DFT results

| crystal | space group | system | functional | remark | result |
|---|---|---|---|---|---|
| β-Si3N4 | P63/m | Mg on Si's site next to Si on N's site, on the N site with 3 Si neighbours at a mean 1.73 Å, net spin 1 μB at charge 0 and 0 μB at charge -1, in a metastable form at charge -1 | DFT (r2SCAN) | such barriers missed their lab check, and real ones can be far lower | classical electron-capture energy barrier from the crossing of the configuration-coordinate curves, initial charge 0 0.23 eV; Marcus barrier for electron capture in charge state 0 0.18 eV; Marcus barrier for hole capture in charge state -1 1.91 eV |
| monoclinic HfO2 | P21/c | Ti on Hf's site next to a vacancy of O, on the O site with 4 Hf neighbours at a mean 2.20 Å, net spin 1 μB at charge -1 and 2 μB at charge -2 | HISS | such barriers missed their lab check, and real ones can be far lower | classical electron-capture energy barrier from the crossing of the configuration-coordinate curves, initial charge -1 0.00 eV; Marcus barrier for electron capture in charge state -1 0.00 eV |
| 4H-SiC | P63mc | Ti on Si's site next to interstitial H, on the quasi-cubic site of Si, net spin 1 μB at charge 0 and 0 μB at charge -1, in a metastable form at charge 0 | hybrid DFT (HSE06) | one charge is never the lowest (negative U); such barriers missed their lab check, and real ones can be far lower | classical electron-capture energy barrier from the crossing of the configuration-coordinate curves, initial charge 0 1.70 eV; Marcus barrier for electron capture in charge state 0 2.23 eV; ΔEb for hole capture, q = -1 (classical, from potential energy curves along the configuration coordinate) 0.16 eV; Marcus barrier for hole capture in charge state -1 0.05 eV |
| hexagonal gallium mononitride | - | boron incorporated on the gallium sublattice complexed with arsenic incorporated on the nitrogen sublattice, spin magnetic moments of 0 and 1 μB in charge states +2 and +1, respectively | hybrid DFT (HSE06) | one vibration describes it poorly; such barriers missed their lab check, and real ones can be far lower | ΔEb for hole capture, q = +1 (classical, from potential energy curves along the configuration coordinate) 0.07 eV |
| alpha-aluminum(III) oxide | - | vacancy on the oxygen sublattice complexed with nitrogen incorporated on the oxygen sublattice, total spin moment of 1 μB in the +2 charge state and 0 μB in the +1 charge state, with a metastable structure in the +2 charge state | HISS | such barriers missed their lab check, and real ones can be far lower | ΔEb for hole capture, q = +1 (classical, from potential energy curves along the configuration coordinate) 0.09 eV; Marcus barrier for hole capture in charge state +1 0.07 eV |